Simulation summary

formula	space group	case	functional	remark	result
adsorbed Zn3 cluster on an α-cristobalite SiO2(101) slab with areal densities of 2.4 nm⁻² for OSi(CH3)3 and 2.4 nm⁻² for OH	-	without surface reaction	rev-vdW-DF2	the same calculation in r2SCAN+rVV10 missed its lab check; may include a change of the surface itself; an atom lies within the surface; the flat form isn't level	energy of the heaped or upright form less the flat-lying form -0.04 eV
m-HfO2(001) between two Ti3AlC(001) contacts	-	O atom (bonded to 1 Al at 1.86 Å and 2 Hf at 2.03 to 2.08 Å; 3.1 Å from the defect's centre; 2.0 Å into the monoclinic HfO2(001) from the electrode's outer plane) at Si on Ti's site (in the electrode's outer plane) in a stack	r2SCAN ΔSCF	atoms' shifts narrowly missed their lab check; one small model of the interface; atoms move off their sites; the stack's own moments are left out; the oxide's binding energies are probably too high	core-level O 1s binding energy (from the Fermi level, calibrated to one measured line) 531.13 eV
amorphous GaZnO_x (Ga/Zn = 1/1)	-	Zn atom (bonded to 4 O; 2.94 Å from the defect) at an O vacancy holding one H (charge +1; as H on metal; the missing O was bonded to 1 Ga and 3 Zn; nearest metals Zn at 1.7 Å, Zn at 2.0 Å, Ga at 2.1 Å, Zn at 2.9 Å and Ga at 3.4 Å)	r²SCAN	such values missed their lab check; a learned potential made the glass	quadrupole coupling C_Q of ⁶⁷Zn 25.1 MHz; field-gradient asymmetry η 0.66
bare monoclinic HfO2(001)	-	O atom (bonded to C, and to 2 Hf of the surface) of intact adsorbed Mo(CO)6, coverage 0.95 per nm²	HSE06 ΔSCF on r2SCAN+rVV10 geometries	its lab check passed, but had no case like this; the surface is metastable, as it has a lower form; a bond of the surface opens	core-level O 1s binding energy (from the vacuum level of the adsorbate-free surface, calibrated to one measured line) 537.32 eV; core-level O 1s binding-energy shift (relative to the substrate's own line) 1.27 eV
a single Cu adatom on Al(111) with Ga in a quarter of its top layer	-	-	transition-state theory on r2SCAN+rVV10	not checked against measurements; the adatom is metastable, as it's lower once it enters or rearranges the surface; the added element's arrangement is assumed	rate per path of hopping in the easiest direction (25 °C) 5.1e+10 s⁻¹; rate per path of hopping in the easiest direction (100 °C) 1.1e+11 s⁻¹
0.25 ML O(hcp)/Ru(0001)-(2×2)	-	C atom (in a molecule with no bond to the surface; bonded to 2 H, O and C) of intact adsorbed SiMe3(OEt), areal coverage of 0.99 per square nanometer	r2SCAN ΔSCF on r2SCAN+rVV10 geometries	its lab check passed, but had no case like this	core-level C 1s binding energy (from the Fermi level, calibrated to one measured line) 286.33 eV
reaction Al(CH3)2Cl* → Al(CH3)Cl* + CH3* on Al/Sc-terminated Al3Sc(111) precovered with 4.3 N(CH3)2 per nm²	-	in-plane cell area 1.16 nm²	harmonic transition-state theory on RPBE//rev-vdW-DF2	the surface itself rearranges; the layer rearranges into a higher form than its reference, and a lower one may exist; an adsorbed state may be short-lived; the saddle has no imaginary mode on a rigid slab; may be too fast, as any rise to the separated fragments isn't counted; the reactant is unbound in this method, so this means little	log10 of the forward rate constant in s⁻¹ (200 °C) -18.8; log10 of the forward rate constant in s⁻¹ (300 °C) -13.5; log10 of the forward rate constant in s⁻¹ (400 °C) -9.7
amorphous InZnO_x (In/Zn = 5/1)	-	H atom (neighbours In at 1.85 Å (which has 3 O); nearest O at 2.65 and 2.69 Å) at an O vacancy holding two H (charge 0; as two H on metals; the missing O was bonded to 3 In; nearest metals In at 1.8 Å, In at 2.3 Å, In at 2.4 Å, In at 3.1 Å and In at 3.3 Å)	HSE06 on r2SCAN geometries	such values missed their lab check, which had only other elements; a learned potential made the glass	quadrupole coupling C_Q of ²H 0.039 MHz; field-gradient asymmetry η 0.28
dissociation of Si3H8* into SiH3SiH2SiH2* and H* on the Si-terminated (112) surface of tetragonal WSi2 precovered with 9.6 Si/nm²	-	in-plane cell area 1.24 nm²	r2SCAN+rVV10//rev-vdW-DF2	the same calculation in rev-vdW-DF2 missed its lab check on clean surfaces' barriers	activation barrier from the adsorbed reactant 0.44 eV; energy of the transition state relative to the gas-phase reactant -0.31 eV; energy of the transition state less that on the clean surface, both relative to the gas -0.06 eV
gaseous Ti(NH2)I3	-	-	ωB97X-D3(BJ)	-	dipole moment 2.80 D
aqueous cleavage of the Si-Si bond of SiH-Si at a corner of a ten-atom cage cut from silicon and capped with H, as on a (111) face (a cluster model of silicon) by water (helped by NH3)	-	3 additional explicit water molecules, 1 M etchant, direct pathway without adduct formation	r2SCAN-D4/SMD//B3LYP-D4	this method missed its lab check	Gibbs energy barrier at 25 °C (largest rise from the reactants or any minimum reached first) 73.7 kJ/mol; log10 of the Eyring rate per bond in s⁻¹ (25 °C, 1 mol/L of etchant) -0.1
HfSiO4	I41/amd	La on Hf's site next to La on Hf's site, charge 0, spin 1, about C1 symmetry	r2SCAN on HSE06 geometries	the defect's images may have set the spin's place	net spin on all the Hf atoms -0.03 electrons; net spin on all the La atoms 0.03 electrons; net spin on all the O atoms 2.03 electrons; net spin on all the Si atoms -0.03 electrons
reaction Cu(hfac)2* → Cu(hfac)* + hfac* on Al/Cu-terminated θ-CuAl2(101)	-	hfac: hexafluoroacetylacetonate	harmonic transition-state theory on rev-vdW-DF2	this method missed its lab check on barriers; the surface itself rearranges; the program warned about an electronic state; it probably has a faster way to split; no saddle was found on the path; further bonds break past the saddle	log10 of the backward rate constant in s⁻¹ (300 °C, per site at unit coverages) 1.5
gas-phase ligand-exchange reaction TaH3I2 + SiH4 → TaH4I + SiH3I	-	-	r2SCAN-D4//ωB97X-D3(BJ)	not checked against measurements; the saddle lies below the separated products	activation enthalpy at 298 K (from separated reactants, singlet path) 48.0 kJ/mol
the gas-phase abstraction Zr(N(CH3)2)4 + CH3 → Zr(CH3NCH2)(N(CH3)2)3 + CH4	-	-	transition-state theory with Eckart tunneling on r2SCAN-D4//ωB97X-D3(BJ)	not checked against measurements	log10 of the rate constant in cm³ molecule⁻¹ s⁻¹ (100 °C, high-pressure limit) -14.5; log10 of the rate constant in cm³ molecule⁻¹ s⁻¹ (200 °C, high-pressure limit) -14.1; log10 of the rate constant in cm³ molecule⁻¹ s⁻¹ (300 °C, high-pressure limit) -13.9; log10 of the rate constant in cm³ molecule⁻¹ s⁻¹ (400 °C, high-pressure limit) -13.6
V_CH complex close to the SiO2-on-polar-4H-SiC interface	-	depth 3.8 Å in the 4H-SiC, SiO2 on Si-face (0001), interface 1	HISS	one site in one model; the same calculation in HSE06 missed its lab check	transition level above valence band of 4H-SiC (+3/+1) 0.94 eV; transition level above valence band of 4H-SiC (+1/0) 2.23 eV
gas-phase insertion Pt(MeCp)(CH3)3 + SiHCl → Pt(SiHClCH3)(MeCp)(CH3)2	-	-	transition-state theory with Eckart tunneling on r2SCAN-D4//ωB97X-D3(BJ)	the same calculation in ωB97M-V missed its lab check on rates; may be far slower at low pressure	log10 of the rate constant in cm³ molecule⁻¹ s⁻¹ (100 °C, high-pressure limit) -13.5; log10 of the rate constant in cm³ molecule⁻¹ s⁻¹ (200 °C, high-pressure limit) -13.9; log10 of the rate constant in cm³ molecule⁻¹ s⁻¹ (300 °C, high-pressure limit) -14.2; log10 of the rate constant in cm³ molecule⁻¹ s⁻¹ (400 °C, high-pressure limit) -14.3
gas-phase ligand exchange Ru(CH3)Cp(CO)2 + Al(CH3)3 → Ru(CH3)2(CO)2 + Al(CH3)2Cp	-	-	r2SCAN-D4//ωB97X-D3(BJ)	not checked against measurements	reaction enthalpy at 298 K 191.5 kJ/mol
C	#227	C vacancy at the core of a Lomer edge dislocation, Burgers vector 1/2⟨110⟩, line along ⟨110⟩, glide plane (001), core structure: 5/7 ring, one defect per 10.1 Å of line	r²SCAN	not checked against measurements; the crystal between the cell's cores is strongly sheared	transition level above the bulk valence band (+1/0, at the core) 0.25 eV; transition level above the bulk valence band (0/-1, at the core) 1.74 eV; transition level above the bulk valence band (-1/-2, at the core) 2.97 eV; transition level above the bulk valence band (+1/0, in the bulk) 0.39 eV; transition level above the bulk valence band (0/-1, in the bulk) 1.81 eV; transition level above the bulk valence band (-1/-2, in the bulk) 4.19 eV
OH⁻-induced splitting of Si(OH)F2-OSiH3 (SiO2 model cluster) at its Si–O bond under aqueous conditions	-	6 additional explicit H₂O, etchant at 1 mol L⁻¹, associative reaction path	PBE0-D3(BJ)/SMD//B3LYP-D4	this method missed its lab check; the change with temperature is unreliable	log10 of the Eyring rate per bond in s⁻¹ (80 °C, 1 mol/L of etchant) 4.7
Fe at the coincidence interface of Ru(0001) with Ti-terminated TiN(111)	-	one solute atom per 1.01 nm², matched at 16:13 surface cells, rotated by 13.9°, TiN strained by 0.3% and 0.3%	r²SCAN	not checked against measurements; an idealized interface, with no sites tried inside the TiN; the conductor would break within itself first	free-surface segregation energy from a substitutional site in bulk Ru (negative if bound) (solute on the Ru fracture surface) -0.51 eV
TiSi2O6 in the amorphous state	-	reaction Ti-O + NH3 → Ti-NH2 + H-O of one molecule with one Ti-O bond, at one 1.79 Å bond picked as typical, with the attacked Ti bonded to 4 O, and the leaving O to 1 Si and 1 Ti at an angle of 129° to the bond, at the transition state	r2SCAN+rVV10	a learned potential made the glass; the attacked bond doesn't fully break	imaginary wavenumber with the rest of the glass held still 435 cm-1; distance from the attacked Ti to the leaving O 2.15 Å; distance from the attacked Ti to the molecule's N 2.01 Å; distance from the molecule's N to the transferred H 1.51 Å; distance from the leaving O to the transferred H 1.08 Å
the aqueous cleavage of the Si-N bond of Si(NH2)(OH)2-NH2 (a cluster model of silicon nitride) by two HF	-	3 further explicit waters, etchant at 1 mol/L, its parts already together, associative path	r2SCAN-D4/SMD//B3LYP-D4	this method missed its lab check	Gibbs energy of the reactant complex relative to the separated reactants (25 °C) -18.7 kJ/mol; Gibbs energy of the first transition state relative to the separated reactants (Si-F forms, 25 °C) -3.3 kJ/mol; Gibbs energy of the first intermediate relative to the separated reactants (adduct, 25 °C) -55.3 kJ/mol; Gibbs energy of the second transition state relative to the separated reactants (2 H transfers, 25 °C) -55.5 kJ/mol; Gibbs energy of the second intermediate relative to the separated reactants (adduct, 25 °C) -92.8 kJ/mol; Gibbs energy of the third transition state relative to the separated reactants (Si-F forms, 25 °C) -53.2 kJ/mol
F_O defect in a-In-Zn-O (In/Zn = 1/2)	-	at an O site originally bonded to Zn at 1.95 Å, In at 2.15 Å, In at 2.23 Å, Zn at 2.46 Å, In at 2.48 Å	DD-PBE0	a learned potential made the glass; not checked against measurements; one site in one model; one of its charges may have a lower form	transition level below conduction band (+1/-1) -1.42 eV